First-principles data

We ran DFT-PBE on the (010) facet of TiGeO4 [Cmmm] (thickness t = 13.0 Å) and found that its electron affinity is 6.3 eV.
We ran WC on the (001) surface of Li4NH [I41/a] (7.4 Å film) and found that its electron affinity is 1.4 eV.
When the (110) surface of MgGeP2 [I-42d] (6.2 Å film) is calculated with HSE06@PBE, the electron affinity is 4.5 eV.
When a neutral vacancy on the N sublattice (V(N)) in a sheet of boron nitride (32-atom supercell) is calculated with RPBE, the electron affinity is 2.6 eV.
When the (11-20) facet of Cd2ZnTe3 [P3m1] (thickness t = 4.5 Å) is calculated with PW91, the electron affinity is 3.0 eV.
We ran WC on the (11-20) facet of rosiaite-type lead metaantimonate (thickness t = 8.1 Å) and found that its electron affinity is 4.9 eV.
We ran HSE06@PBE on the (10-10) facet of wurtzite magnesium telluride [P63mc] (thickness t = 4.0 Å) and found that its electron affinity is 2.7 eV.
We ran PBE+D3 on a two-dimensional structure of 2H-gallium monosulfide (number of layers: 3) and found that its electron affinity is 4.0 eV.
When the (100) facet of titania-II [Pbcn] (thickness t = 4.5 Å) is calculated with DFT-r2SCAN, the electron affinity is 4.7 eV. Measurements on TiO2 (phase not stated) find an electron affinity of 4.2 eV (approximate, solar cell photoanode).
When a sheet of InGaTe2 is calculated with DFT-PBEsol, the electron affinity is 4.0 eV.
We ran DFT-PBE on the (11-20) surface of CdZnTe2 [R3m] (6.6 Å film) and found that its electron affinity is 3.3 eV.
We ran DFT-HSE06 on the (11-20) facet of ScInN2 [R-3m] (thickness t = 11.5 Å) and found that its electron affinity is 3.2 eV.
When the (010) facet of SrSnO2 [P21/m] (thickness t = 4.4 Å) is calculated with DFT-PBEsol, the electron affinity is 2.3 eV.
We ran DFT-r2SCAN on a two-dimensional structure of molybdenum(IV) telluride and found that its electron affinity is 3.8 eV.
When the (11-20) surface of RbKCl2 [R-3m] (11.3 Å film) is calculated with DFT-PBEsol, the electron affinity is 1.4 eV.
We ran HSE06@PBE on the (11-20) facet of Sn2GeSeTe2 [P3m1] (thickness t = 8.5 Å) and found that its electron affinity is 3.8 eV.
When the (010) facet of InGaPAs [Cm] (thickness t = 8.1 Å) is calculated with DFT-PBE, the electron affinity is 3.8 eV.
We ran SCAN on the (010) facet of In2Ga2AlAs5 [Cm] (thickness t = 8.2 Å) and found that its electron affinity is 3.9 eV.
We ran DFT-HSE06 on a sheet of MoS2 (under +1.2% of biaxial strain in its plane) and found that its electron affinity is 4.2 eV.
When a two-dimensional structure of BiSbSTe2 [R3m] (1-layer-thick film) is calculated with PBEsol+D3 (remark: doubtful), the electron affinity is 4.9 eV.
When the (100) surface of monoclinic InGaO3 [C2/m] (6.3 Å film) is calculated with DFT (LDA), the electron affinity is 5.2 eV.
When the (001) surface of MgZn2O3 [Immm] (9.0 Å film) is calculated with DFT-PBE, the electron affinity is 4.7 eV.
We ran DFT-PBE on Ga substituting for Bi (site 2 of 2) in a sheet of ScBi2SbTe6 (1 in 4) (remark: doubtful) and found that its electron affinity is 4.2 eV.
We ran DFT (LDA) on the (11-20) facet of InGaNAs [P3m1] (thickness t = 7.1 Å) and found that its electron affinity is 4.5 eV.
When the (110) facet of zinc-blende ZnO (thickness t = 9.8 Å) is calculated with DFT (LDA), the electron affinity is 5.3 eV. When ZnO (P63mc) is measured, the electron affinity is 4.3 eV (n-type).
When the (11-20) facet of SnSiGe2 [R3m] (film thickness: 6.2 Å, termination: H) is calculated with PBE+D3, the electron affinity is 3.4 eV.
We ran PBE0@PBE on the (100) surface of SnGeO4 [P-421m] (4.6 Å film) and found that its electron affinity is 5.2 eV.
We ran DFT (LDA) on the (010) surface of HfZrO4 [Pc] (15.1 Å film) and found that its electron affinity is 3.8 eV.
When the (11-20) facet of 2H-silver cobaltite (thickness t = 7.1 Å) is calculated with DFT-HSE06, the electron affinity is 3.9 eV.
When the (100) facet of InAl2P2As [Imm2] (thickness t = 4.0 Å) is calculated with DFT-PBE, the electron affinity is 3.8 eV.
We ran PBE+D4 on the (001) surface of MgO [Fm-3m] (4.3 Å film) and found that its electron affinity is 1.8 eV. In experiments on MgO (Fm-3m), the electron affinity is 1 eV.
We ran DFT-r2SCAN on the (11-20) surface of LiGaS2 [P3m1] (15.2 Å film) and found that its electron affinity is 4.2 eV.